{"compound": "Gd7 Ir2 Te2", "space_group": "Imm2, no. 44", "method": "hybrid DFT (HSE06)", "computed VBM–CBM gap [eV]": 0.00}
{"compound": "H1 Hf16", "space_group": "P3m1, no. 156", "system": "no spin", "method": "DFT (r2SCAN)", "computed VBM–CBM gap [eV]": 0.00}
{"compound": "Ca1 In2 P2", "space_group": "P6₃/mmc, no. 194", "method": "DFT (r2SCAN)", "computed VBM–CBM gap [eV]": 0.84}
{"compound": "Bi4 Ca1 O9", "space_group": "P2/c, no. 13", "method": "hybrid DFT (HSE06)", "computed VBM–CBM gap [eV]": 2.19}
{"compound": "Cu2 Hg1 S2 Se2 Si1", "space_group": "C2, no. 5", "method": "hybrid DFT (HSE06)", "computed VBM–CBM gap [eV]": 1.21}
{"compound": "Al3 C6 Ti4", "space_group": "P6₃/mmc, no. 194", "method": "r2SCANh", "computed VBM–CBM gap [eV]": 0.00}
{"compound": "InAlN2", "space_group": "Pmc21", "method": "DD-r2SCANH with spin-orbit coupling", "computed VBM–CBM gap [eV]": 2.99, "expt.": "Al0.5In0.5N (alloy, wurtzite, P63mc): optical gap 2.56 eV (film, sputtered on sapphire, degenerate n-type 10^20-10^21 cm-3, Burstein-Moss shifted)"}
{"compound": "Nb3GaN", "space_group": "Cmcm", "method": "r2SCANh", "computed VBM–CBM gap [eV]": 0.00}